bare amorphous InGaZnO4, C atom (in C4H10Al; bonded to 2 H, C and Al; C-C 1.54 Å, C-Al 1.99 Å) of reacted AlEt3 (split into C4H10Al (on O) and C2H5 (on Ga)), coverage 0.86 per nm²
functional: r2SCAN ΔSCF on r2SCAN+rVV10 geometries
remark: not checked against measurements; one small patch, and a learned potential made the glass; other products may be lower
ΔEB(C 1s) with C bonded to 2 H, C and Al in gas-phase AlEt3 as zero: -0.44 eV
initial-state part of the C 1s shift (relative to C bonded to 2 H, C and Al in gaseous AlEt3): 0.72 eV
final-state (screening) part of the C 1s shift (relative to C bonded to 2 H, C and Al in gaseous AlEt3): -1.16 eV

gas-phase dissociative electron attachment e⁻ + CoCp(CNMe) → Co(CNMe)⁻ + Cp, CNMe: methyl isocyanide
functional: B2GP-PLYP-D3(BJ)//ωB97X-D3(BJ)
remark: not checked against measurements; the double hybrid and the other functionals disagree; a ground state's spin is unsure
0 K thermochemical threshold energy: 4.36 eV

gas-phase reaction [In(OEt)]2 → 2 In(OEt)
functional: PBE0-D3(BJ)
remark: not checked against measurements
dissociation enthalpy (T = 298 K): 149.1 kJ mol⁻¹
reaction entropy ΔSr (298 K, 1 bar): 182 J/(mol K)

clean (110) surface of tungsten, Hf atom (in Cl3Hf; bonded to 3 Cl, and to 4 W of the surface) of the adsorbed product of the step HfCl4 → HfCl3* + Cl*, adsorbed at a surface density of 0.88 × 10¹⁴ per cm²
functional: RPBE ΔSCF on r2SCAN+rVV10 geometries
remark: its lab check passed, but had no case like this; its calibration, in a metal, may not carry over; the product may have lower forms; less sure for a transition metal in a compound
binding energy of the Hf 4f7/2 photoemission line (zero at the Fermi level, calibrated using one measured line): 15.31 eV

amorphous oxide with a metal composition of In:Ga:Zn = 1:3:6, Zn atom (neighbours O at 1.91, 1.93 and 1.98 Å; nearest metal Zn at 2.87 Å; 3.93 Å from the defect) at an O vacancy holding one H (charge 0; as H on metal; the missing O was bonded to 1 Ga and 3 Zn; nearest metals Zn at 1.8 Å, Ga at 1.9 Å, Zn at 2.2 Å, Zn at 2.7 Å and Zn at 3.5 Å)
functional: LAK on r2SCAN geometries
remark: a learned potential made the glass; it may ionize in a larger cell; this form is never the stable one in HSE06
integrated s spin density within the atom's PAW sphere: 0.013 electrons
p-orbital spin population in the atom's PAW sphere: 0.015 electrons
d-projected spin population within the atomic PAW sphere: 0.011 electrons

zinc-blende ZnS(110), with one H2S for each top Zn, a third of them split into SH and H, reaction S-H* + HfCl4 → S-HfCl3* + HCl (first ligand exchange), 1.22 nm² surface cell
functional: transition-state theory on r2SCAN+rVV10
remark: this method missed its lab check on barriers; the products lie above the transition state
log10 of the surface reaction rate constant in s⁻¹, starting from the adsorbed state, at 400 °C: 7.6

Pca2_1 Hf0.5Zr0.5O2 (110) slab in vacuum (7 cation layers), [001] polar axis, Hf and Zr on alternating atomic planes, pristine surfaces
functional: r2SCAN+rVV10
remark: not checked against measurements; the k-mesh can miss a band edge
ionization energy of the surface with the higher vacuum level: 5.54 eV
IP (surface with the lower vacuum level): 5.40 eV
EA (higher-vacuum-level surface): 1.96 eV
lower-vacuum-level-side electron affinity: 1.82 eV
calculated energy gap (counting any surface states): 3.58 eV

low-cristobalite SiO2(101) carrying 4.9 Si-H moieties per nm², reaction Si-H* + MoOCl4 → Si-(MoOCl4·H)*, 1.63 nm² supercell
functional: rev-vdW-DF2//r2SCAN+rVV10
remark: r2SCAN+rVV10 missed its lab check on barriers
transition-state energy relative to the adsorbed state: 1.28 eV
apparent activation energy relative to the separated reactants: 0.85 eV